Cs3Fe2GaO6 [P21] by DFT (r2SCAN) -> highest magnetic moment on any atom 3.57 Bohr magnetons, magnetisation μ_0M 0.00 T, energy of the lowest non-ferromagnetic order relative to the ferromagnetic state -453 meV per magnetic atom
LiV2Co2Pd7 [P4/mmm] by DFT (PBEsol) (remark: the magnetic order is undecided) -> highest magnetic moment on any atom 0.98 Bohr magnetons, magnetisation μ_0M 0.00 T, spin polarization ratio at the Fermi energy (absolute value) 0.00 %